Computed values

1. gaseous Te(OEt)2, name: diethoxotellurium: ωB97X-D3(BJ) Te(center)–O(ligand) distance 1.938 angstrom, angle subtended at Te by two O atoms 101 degrees